DFT results

Within r²SCAN, a Zn atom (bonded to 5 O; to 4 O without the defect; 2.69 Å from the defect) at interstitial H (charge -1; as a hydroxyl; nearest metals Zn at 2.3 Å, Ga at 2.4 Å, Zn at 2.6 Å, Ga at 2.7 Å and Zn at 2.7 Å) in amorphous InGaZnO4 (remark: such values missed their lab check; a learned potential made the glass; the structure isn't a minimum in HSE06; it may ionize in a larger cell; metals trap two of the electrons, and in HSE06 such forms are almost never as stable as charge +1; includes a lasting rearrangement of the glass; the sign means little, as η is near 1) is found to have a ⁶⁷Zn NQCC (C_Q) of -16.1 MHz and an electric-field-gradient (EFG) asymmetry η of 0.95.
A Zn atom (bonded to 4 O; 3.43 Å from the defect) at interstitial H (charge -1; as H on metal; nearest metals Zn at 1.7 Å, In at 1.9 Å, Zn at 2.7 Å, Ga at 2.9 Å and Zn at 3.4 Å) in amorphous In-Ga-Zn-O (In:Ga:Zn = 1:1:2) was studied in LAK on r²SCAN geometries (remark: such values missed their lab check; a learned potential made the glass; usually not the lowest form at this charge; includes a lasting rearrangement of the glass), where its ⁶⁷Zn NQCC (C_Q) equals 20.7 MHz.
A Zn atom (bonded to 3 O and 1 H; to 4 O without the defect; 1.67 Å from the defect) at interstitial H (charge -1; as H on metal; nearest metals Zn at 1.7 Å, Zn at 1.7 Å, Ga at 2.8 Å, Ga at 3.0 Å and Ga at 3.4 Å) in amorphous In-Ga-Zn-O (In:Ga:Zn = 1:3:2) was studied in r²SCAN (remark: such values missed their lab check; a learned potential made the glass; usually not the lowest form at this charge), where its ⁶⁷Zn NQCC (C_Q) equals -21.9 MHz and its electric-field-gradient (EFG) asymmetry η equals 0.75.
Within LAK on r²SCAN geometries, a Zn atom (bonded to 4 O; 3.50 Å from the defect) at an O vacancy (charge 0; the missing O was bonded to 4 In; nearest metals In at 1.9 Å, In at 2.1 Å, In at 2.2 Å, In at 2.4 Å and Zn at 3.5 Å) in a-In-Zn-O (cation ratio In:Zn = 1:1) (remark: such values missed their lab check; a learned potential made the glass; it may ionize in a larger cell) is found to have a ⁶⁷Zn NQCC (C_Q) of 25.6 MHz.
A Zn atom (bonded to 4 O at 1.91 to 1.99 Å) in amorphous In-Ga-Zn oxide (In:Ga:Zn = 3:1:2) (defect-free, quenched sample 2) was studied in r²SCAN (remark: such values missed their lab check; a learned potential made the glass), where its ⁶⁷Zn NQCC (C_Q) equals -19.3 MHz and its electric-field-gradient (EFG) asymmetry η equals 0.59.
Within LAK on r²SCAN geometries, a Zn atom (bonded to 4 O; 3.52 Å from the defect) at interstitial H (charge -1; as H on metal; nearest metals Ga at 1.7 Å, In at 1.9 Å, In at 3.0 Å, Ga at 3.0 Å and In at 3.2 Å) in amorphous In-Ga-Zn-O (In:Ga:Zn = 2:1:2) (remark: such values missed their lab check; a learned potential made the glass; usually not the lowest form at this charge) is found to have a ⁶⁷Zn NQCC (C_Q) of 18.2 MHz.
A Zn atom (bonded to 4 O; 3.20 Å from the defect) at an O vacancy (charge 0; the missing O was bonded to 1 In and 2 Ga; nearest metals Ga at 1.5 Å, In at 1.7 Å, Ga at 2.9 Å, In at 3.0 Å and Zn at 3.2 Å) in amorphous In-Ga-Zn-O (In:Ga:Zn = 4:2:3) was studied in r²SCAN (remark: such values missed their lab check; a learned potential made the glass), where its ⁶⁷Zn NQCC (C_Q) equals 20.0 MHz and its electric-field-gradient (EFG) asymmetry η equals 0.42.
Within HSE06 on r²SCAN geometries, a Zn atom (bonded to 5 O; 2.63 Å from the defect) at interstitial H (charge +1; as a hydroxyl; nearest metals Zn at 2.5 Å, Zn at 2.6 Å, Ga at 2.7 Å, In at 2.7 Å and In at 2.9 Å) in amorphous In-Ga-Zn-O (In:Ga:Zn = 2:2:1) (remark: such values missed their lab check; a learned potential made the glass) is found to have a ⁶⁷Zn NQCC (C_Q) of 15.8 MHz.
A Zn atom (bonded to 4 O; 3.98 Å from the defect) at an O vacancy holding one H (charge +1; as H on metal; the missing O was bonded to 4 Zn; nearest metals Zn at 1.7 Å, Zn at 2.1 Å, Zn at 2.7 Å, Zn at 2.7 Å and Ga at 3.2 Å) in amorphous Ga-Zn oxide (Ga:Zn = 1:5) was studied in r²SCAN (remark: such values missed their lab check; a learned potential made the glass), where its ⁶⁷Zn NQCC (C_Q) equals 31.4 MHz and its electric-field-gradient (EFG) asymmetry η equals 0.11.
A Zn atom (bonded to 4 O at 1.92 to 2.03 Å) in amorphous In-Ga-Zn oxide (In:Ga:Zn = 5:1:6) (defect-free, quenched sample 2) was studied in HSE06 on r²SCAN geometries (remark: such values missed their lab check; a learned potential made the glass), where its ⁶⁷Zn NQCC (C_Q) equals 27.4 MHz.
A Zn atom (bonded to 3 O; to 4 O without the defect; 3.43 Å from the defect) at an O vacancy holding one H (charge -1; as H on metal; the missing O was bonded to 4 Zn; nearest metals Zn at 1.8 Å, Zn at 1.9 Å, Zn at 2.2 Å, Zn at 2.8 Å and Zn at 3.4 Å) in amorphous In-Zn oxide (In:Zn = 1:5) was studied in HSE06 on r²SCAN geometries (remark: such values missed their lab check; a learned potential made the glass; it may ionize in a larger cell; metals trap two of the electrons, and in HSE06 such forms are almost never as stable as charge +1; the sign means little, as η is near 1), where its ⁶⁷Zn NQCC (C_Q) equals 17.2 MHz.
Within LAK on r²SCAN geometries, a Zn atom (bonded to 5 O; 3.36 Å from the defect) at an O vacancy holding one H (charge +1; as H on metal; the missing O was bonded to 1 In, 2 Ga and 1 Zn; nearest metals Ga at 1.8 Å, Zn at 1.9 Å, In at 2.6 Å, Ga at 2.9 Å and Ga at 3.3 Å) in amorphous In-Ga-Zn-O (In:Ga:Zn = 1:3:6) (remark: such values missed their lab check; a learned potential made the glass; includes a lasting rearrangement of the glass) is found to have a ⁶⁷Zn NQCC (C_Q) of 14.0 MHz.
A Zn atom (bonded to 4 O at 1.87 to 2.07 Å) in amorphous In-Ga-Zn-O (In:Ga:Zn = 1:4:1) (defect-free, melt-quenched sample 1) was studied in r²SCAN with semicore states (remark: such values missed their lab check; a learned potential made the glass), where its ⁶⁷Zn NQCC (C_Q) equals 27.0 MHz.
Within LAK on r²SCAN geometries, a Zn atom (bonded to 4 O; 3.93 Å from the defect) at an O vacancy (charge 0; the missing O was bonded to 1 In, 1 Ga and 1 Zn; nearest metals Ga at 1.4 Å, Zn at 1.5 Å, In at 2.8 Å, Ga at 3.3 Å and Zn at 3.5 Å) in amorphous In-Ga-Zn oxide (In:Ga:Zn = 1:1:4) (remark: such values missed their lab check; a learned potential made the glass) is found to have a ⁶⁷Zn NQCC (C_Q) of 14.9 MHz.
A Zn atom (bonded to 4 O; 2.71 Å from the defect) at an O vacancy (charge 0; the missing O was bonded to 3 In and 1 Zn; nearest metals In at 1.7 Å, In at 1.8 Å, In at 2.7 Å, Zn at 2.7 Å and In at 3.6 Å) in amorphous In-Ga-Zn-O (In:Ga:Zn = 5:1:3) was studied in HSE06 on r²SCAN geometries (remark: such values missed their lab check; a learned potential made the glass), where its ⁶⁷Zn NQCC (C_Q) equals -30.0 MHz.
A Zn atom (bonded to 5 O; to 4 O without the defect; 3.95 Å from the defect) at interstitial H (charge +1; as a hydroxyl; nearest metals Zn at 2.3 Å, Zn at 2.4 Å, Ga at 2.5 Å, In at 2.9 Å and In at 2.9 Å) in amorphous In-Ga-Zn-O (In:Ga:Zn = 2:1:3) was studied in HSE06 on r²SCAN geometries (remark: such values missed their lab check; a learned potential made the glass), where its ⁶⁷Zn NQCC (C_Q) equals -9.9 MHz.